Simulation summary

With DFT-r2SCAN, we obtain for monoclinic Y2Co2In (C2/c, No. 15) a V/N of 20.4 A^3/atom.
With DFT-PBEsol, we obtain for tantalum-site iridium in B-Ta2O5 (25% Ir) (remark: doubtful: the moment doesn't fit the electron count, so bands are partly filled on this k-mesh) a theoretical widest gap in the density of states around EF of 1.708 eV and a theoretical ε(lowest unoccupied) − ε(highest occupied) of 0.000 eV. In the lab, undoped Ta2O5 (phase not stated) shows a band gap of 4.1 eV (approximate value).